Computed values

A surface Pt atom (bonded to H and 9 Pt; 0.1 Å above the adsorbate-free surface's top heavy atom; one of 3 alike) beside the adsorbed product of the step H2O → OH* + H* (H2O dissociates at a bond to H) on bare (111)-oriented platinum surface (adsorbed at an areal density of 0.94/nm²) was studied in r²SCAN+rVV10 (remark: the program warned about the relaxation's electronic state; the product may have lower forms), where its Pt-H bond distance equals 1.84 Å, its shortest Pt–Pt bond length equals 2.72 Å and its maximum Pt–Pt bond length equals 2.86 Å.